Compound  Symmetry  Theory  Result
orthorhombic LaFe₂Al₅  Immm  r2SCAN meta-GGA  net moment 0.0 μB per atom
monoclinic AgS₂  P2/c  r2SCAN meta-GGA  colour CIELAB (L*) 54; colour CIELAB (a*) 30; colour CIELAB (b*) 8; colour CIELAB (C*) 31
triclinic PdSBrCl  P-1  r²SCAN+rVV10  electrons per atom (filled shells, Cl 3p) 5.4; band centre from the valence band top (filled shells, Cl 3p) -3.07 eV
monoclinic C₁₄H₁₅BrN₂O₄  P2₁  HSE06 hybrid DFT  theoretical least direct gap 5.13 eV; theoretical band gap with spin-orbit coupling 4.99 eV
Mg2AgZn  Pmmm  r2SCAN meta-GGA  bulk modulus 64 GPa
tetragonal Rb₄KNp₃O₁₂  I4/mmm  r²SCAN+U  mean Bader charge (Rb) 0.87 e; mean Bader charge (K) 0.86 e; mean Bader charge (Np) 2.86 e; mean Bader charge (O) -1.08 e
LaRu2GeSi  I4mm  r2SCAN meta-GGA  energy of formation -0.8 eV per atom
tetragonal Sr₂NiRh₃Ga₄  P-4m2  r2SCAN meta-GGA  mean Bader charge (Sr) 1.39 e; mean Bader charge (Ni) -0.36 e; mean Bader charge (Rh) -1.04 e; mean Bader charge (Ga) 0.18 e
orthorhombic Ti₂IrGa  Cmmm  r2SCAN meta-GGA  elastic constant (C11) 272 GPa; elastic constant (C12) 151 GPa; elastic constant (C13) 95.7 GPa; elastic constant (C22) 264 GPa; elastic constant (C23) 137 GPa; elastic constant (C33) 319 GPa
LiGaUCl6  P-31c  r²SCAN+U  net moment 0.2 μB per atom
monoclinic La₅YN₄  C2/m  r2SCAN meta-GGA  hydrostatic bulk modulus 66.2 GPa
orthorhombic Cu₃Sn  Cmcm  r2SCAN meta-GGA  states at the Fermi level 0.23 per eV per atom
monoclinic TaPd₂Te₃  P2₁/m  r²SCAN+rVV10  reflectance (450 nm) 42 %; reflectance (550 nm) 42 %; reflectance (633 nm) 40 %; reflectance (650 nm) 40 %
tetragonal ZrMnAl₅  P4/mmm  r2SCAN meta-GGA  field gradient Vzz (Zr) -4.68 ×10²¹ V/m²; field gradient's asymmetry (Zr) 0.00; quadrupole coupling size (Zr) 19.9 MHz; highest NQR line (Zr) 5.97 MHz; field gradient Vzz (Mn) 2.09 ×10²¹ V/m²; field gradient's asymmetry (Mn) 0.00
orthorhombic RbTlPdBr₄  Pmmm  r²SCAN+rVV10 shifted to the HSE06 gap  refractive index at 589 nm (along a) 1.85; refractive index at 589 nm (along b) 2.16; refractive index at 589 nm (along c) 2.12
tetragonal LaCoN  P4₂/mmc  r2SCAN meta-GGA  bulk modulus 130 GPa
RhPt2Al4  R-3m  r2SCAN meta-GGA  colour CIELAB (L*) 81; colour CIELAB (a*) -4; colour CIELAB (b*) 11; colour CIELAB (C*) 12
monoclinic C₁₅H₁₂ClN₃O₅  P2₁  r²SCAN+rVV10  electron density of states mass 4.2 m_e; effective density of conduction states at 300 K 2.2e+20 per cm³; distance to the next conduction band 0.00 eV; hole mass 4.8 m_e; hole density of states mass 7.5 m_e; effective density of valence states at 300 K 5.2e+20 per cm³
trigonal K₃AgZn₂F₉  P-3m1  r2SCAN meta-GGA  electrons per atom (filled shells, F 2p) 5.8; band centre from the Fermi level (filled shells, F 2p) -3.70 eV
Ca2MgZn3Al4  P-4m2  r2SCAN meta-GGA  electrons per atom (filled shells, Zn 3d) 9.9; band centre from the Fermi level (filled shells, Zn 3d) -7.49 eV; electrons per atom (filled shells, Al 3p) 3.1; band centre from the Fermi level (filled shells, Al 3p) -2.38 eV
PdPtCuGa  F-43m  r2SCAN meta-GGA  unscreened plasma energy of free electrons 6.96 eV; lowest plasmon 16.20 eV; plasmonic quality −ε1/ε2 at 633 nm 0.52; sunlight absorbed by an opaque piece 33 %; daylight through a 10 nm film 36 %; mean interband ε2 from 800 to 2500 nm 20
monoclinic YInSn₂Br₈  P2/m  r²SCAN+rVV10  energy of formation -1.2 eV per atom
V4GaAl  Cmmm  r2SCAN meta-GGA  mean Bader charge (V) 0.20 e; mean Bader charge (Ga) -0.83 e; mean Bader charge (Al) 0.01 e
rhombohedral Zr₂Mn₃Ga  R-3m  r2SCAN meta-GGA  mean Bader charge (Zr) 1.12 e; mean Bader charge (Mn) -0.44 e; mean Bader charge (Ga) -0.93 e